DFT results

[ωB97X-D3(BJ)] gaseous LaF2, name: lanthanum difluoride: center–ligand internuclear distance R(La–F) = 2.123 Å, F–La–F angle = 112 degrees
[ωB97X-D3(BJ)] gaseous LaF, name: lanthanum monofluoride: r(La-F) = 2.092 Å